Computed values

Compound, Symmetry, Theory, Hill shear modulus [GPa], E_Hill [GPa], Elastic stiffness coefficient c11 [GPa], Elastic stiffness coefficient c12 [GPa], Elastic stiffness coefficient c13 [GPa], Elastic stiffness coefficient c33 [GPa]
In₃NP₂, "P3m1, No. 156", PBEsol, 31.00, 82.02, 120.0, 53.90, 49.45, 150.9